Calculated properties

compound & space group & case & theory & remark & ²⁹Si isotropic hf coupling (A_xx + A_yy + A_zz)/3 [MHz] & ²⁹Si anisotropic hyperfine parameter b (with A∥ = a + 2b) [MHz] \\
\hline
c-Si & - & (Au_Si + Li_i) complex, charge -1, spin 1/2, about C1 symmetry, nucleus: Si with 4 Si at 2.36 to 2.37 Å, 5.85 Å from the atom with the most spin & DD-PBE0 on HSE06 geometries & the isotropic part lacks core polarization & -22.1 & -3.71 \\
alpha-quartz O2Si & #154 & (Ga_Si + Sn_Si) complex, charge 0, spin 1/2, about C1 symmetry, nucleus: Si with 4 O at 1.60 to 1.62 Å, 3.79 Å from the atom with the most spin & HSE06 & the isotropic part lacks core polarization & 3.13 & -0.38 \\
4H-SiC & P63mc & O on C's site next to Sc on Si's site, 4H polytype, charge 0, spin 1/2, on the hexagonal site of C and the quasi-cubic site of Si, about C1 symmetry, nucleus: Si with 4 C at 1.83 to 1.90 Å, 3.06 Å from the atom with the most spin & PBEsol on HSE06 geometries & the isotropic part lacks core polarization & -22.7 & -0.81 \\
β-N4Si3 & - & (C_N + Si_N) complex, charge -1, spin 1/2, on the N site with 3 Si at a mean 1.73 Å and the N site with 3 Si at a mean 1.73 Å, about C1 symmetry, nucleus: Si with 3 N at 1.73 to 1.74 Å and 1 Si at 2.19 Å, 3.55 Å from the atom with the most spin & r²SCAN on HSE06 geometries & this charge is never the stable one; the isotropic part lacks core polarization & -67.5 & -3.13 \\
ZB AsGa & - & (Si_Ga + V_Ga) complex, charge -1, spin 1/2, about C1 symmetry, nucleus: Si with 4 As at 2.35 to 2.41 Å, part of the defect, 4.67 Å from the atom with the most spin & DD-PBE0 on HSE06 geometries & the isotropic part lacks core polarization & 2.35 & 0.12 \\
orthorhombic N2OSi2 & #36 & (B_Si + C_N) complex, charge -1, spin 1/2, about C1 symmetry, nucleus: Si with 1 O at 1.63 Å, 2 N at 1.72 to 1.75 Å and 1 C at 1.81 Å, 1.81 Å from the atom with the most spin & HSE06 & the isotropic part lacks core polarization & 42.4 & -1.84 \\